Calculated properties

1. the reaction MoO2Br2* + SiH3* → MoO2Br* + SiH3Br* on Si-terminated hexagonal MoSi2(10-11): r²SCAN+rVV10//rev-vdW-DF2 (remark: the same calculation in rev-vdW-DF2 missed its lab check) E_act vs. separately adsorbed reactants 1.73 eV
2. reaction Ir(C2H4)2(Cp)* + O* → Ir(C2H4)2* + cyclo[CH(O)CHCHCHCH]* on Ir(211): r²SCAN+rVV10//rev-vdW-DF2 (remark: the same calculation in rev-vdW-DF2 missed its lab check; only an estimate, as no saddle converged) E_act vs. separately adsorbed reactants 1.28 eV
3. the reaction CH3NC(CH3)NCHO* + O* → CH3NC(CH3)NCO* + OH* on Cu(111): optB88-vdW//rev-vdW-DF2 (remark: the same calculation in rev-vdW-DF2 missed its lab check) E_act vs. separately adsorbed reactants 1.39 eV
4. MoH2* + H* -> MoH* + H2* step on the Si-terminated Mo3Si(110) slab: RPBE//rev-vdW-DF2 E_act vs. separately adsorbed reactants 0.22 eV
5. reaction Ru(cymene)(chd)* + O* → Ru(cymene)* + cyclo[CH(O)CH2CH2CHCHCH]* on Ru(0001), chd: 1,3-cyclohexadiene, cymene: p-cymene: r²SCAN+rVV10//rev-vdW-DF2 (remark: the same calculation in rev-vdW-DF2 missed its lab check; the path may rise further; the barrier may be too low, as DFT didn't follow the whole path; only an estimate, as no saddle converged) E_act vs. separately adsorbed reactants 3.25 eV
6. CH3C(O)2CHC(CH2)O* + O* -> CH3C(O)2CC(CH2)O* + OH* on Rh (211): RPBE//rev-vdW-DF2 E_act vs. separately adsorbed reactants 1.80 eV
7. CH2CC* + O* -> CHCC* + OH* on Mo (321): rev-vdW-DF2 (remark: this method missed its lab check) E_act vs. separately adsorbed reactants 1.44 eV
8. Ti(C5H5)Cl3(ad) + AlCl3(ad) → Ti(C5H5)Cl2(ad) + AlCl4(ad) on γ-TiAl(110) (Al-terminated): r²SCAN+rVV10//rev-vdW-DF2 (remark: the same calculation in rev-vdW-DF2 missed its lab check; the energy of spin polarization is rev-vdW-DF2's; DFT didn't follow the whole path; the slab's lower magnetic state isn't used; further bonds break past the saddle) E_act vs. separately adsorbed reactants 0.16 eV
9. reaction of adsorbed acac with adsorbed O to give adsorbed CH3C(O)CHC(CH2)O and OH on Co(0001), acac: acetylacetonate: RPBE//rev-vdW-DF2 (remark: the barrier may be too low, as DFT didn't follow the whole path) E_act vs. separately adsorbed reactants 1.11 eV
10. bimolecular surface reaction of Al(CH3)2 and WF6 adsorbates to Al(CH3)2F and WF5 adsorbates on the (110) face of tungsten: RPBE//rev-vdW-DF2 (remark: an adsorbed state has a lower form, perhaps behind a barrier; only an estimate, as no saddle converged) E_act vs. separately adsorbed reactants 0.56 eV
11. RhCl(PF3)2(ad) + SiH3(ad) → Rh(PF3)2(ad) + SiH3Cl(ad) on RhSi(011) (MnP prototype, Si termination, b < a < c): r²SCAN+rVV10//rev-vdW-DF2 (remark: the same calculation in rev-vdW-DF2 missed its lab check) E_act vs. separately adsorbed reactants 1.06 eV
12. reaction of Co(tmeda)Cl2* with AlI2* to form Co(tmeda)Cl* and AlClI2* on Al/Co-terminated CoAl(110), tmeda: tetramethylethylenediamine: rev-vdW-DF2 (remark: this method missed its lab check; a bond is so stretched that an adsorbate may be little more than its pieces; the barrier may be far too high, as the path may not begin at the reactant's lowest pose; further bonds break past the saddle) E_act vs. separately adsorbed reactants 0.93 eV
13. formation of Al(N(CH3)2)3Cl* and Rh(PF3)2* from Al(N(CH3)2)3* and RhCl(PF3)2* on the Al/Rh termination of RhAl(110): rev-vdW-DF2 (remark: this method missed its lab check; the saddle is only one stage's, and another may be higher; a much lower path may exist; DFT didn't follow the whole path) E_act vs. separately adsorbed reactants 2.20 eV
14. conversion of adsorbed Ti(CH3)Cl3 and adsorbed SiH3 into adsorbed Ti(CH3)Cl2 and adsorbed SiH3Cl on Si-terminated C54-TiSi2(111): rev-vdW-DF2 (remark: this method missed its lab check) E_act vs. separately adsorbed reactants 1.10 eV
15. AlH3Br* + TaBr4* → TaHBr4* + AlH2Br* step on the (110) surface of Al3Ta with Al termination: rev-vdW-DF2 (remark: this method missed its lab check) E_act vs. separately adsorbed reactants 0.99 eV
16. reaction H2* + Br* → HBr* + H* on Si-terminated TiSi(210) (axes b < c < a): RPBE//rev-vdW-DF2 E_act vs. separately adsorbed reactants 1.52 eV
17. Langmuir–Hinshelwood step Pt(CH3)* + H* → Pt* + CH4* over Si-terminated PtSi(011) (b < a < c cell): r²SCAN+rVV10//rev-vdW-DF2 (remark: the same calculation in rev-vdW-DF2 missed its lab check; the saddle is only one stage's, and another may be higher; DFT didn't follow the whole path) E_act vs. separately adsorbed reactants 0.94 eV
18. ScI3 + AlI2 → AlI3 + ScI2 reaction with all species adsorbed on Al/Sc-terminated Al3Sc(111): rev-vdW-DF2 (remark: this method missed its lab check; the barrier may be too low, as DFT didn't follow the whole path; a lower minimum lies just before the saddle; the top lies below the separated reactants or products) E_act vs. separately adsorbed reactants 0.43 eV
19. reaction Si2H6* + I* → SiH3SiH2* + HI* on Si-terminated ZrSi2(021) (axes c < a < b): rev-vdW-DF2 (remark: this method missed its lab check; a pose with a barely broken bond is lower; the path may rise further; only an estimate, as no saddle converged) E_act vs. separately adsorbed reactants 0.98 eV
20. RuF5* + AlH3* → AlH3F* + RuF4* step on the (100) surface of RuAl with Al termination: optB88-vdW//rev-vdW-DF2 (remark: the same calculation in rev-vdW-DF2 missed its lab check) E_act vs. separately adsorbed reactants 0.76 eV
21. reaction TiCpCl2* + AlH3Cl* → TiHCpCl2* + AlH2Cl* on Al-terminated Al3Ti(110): optB88-vdW//rev-vdW-DF2 (remark: the same calculation in rev-vdW-DF2 missed its lab check; only an estimate, as no saddle converged) E_act vs. separately adsorbed reactants 0.34 eV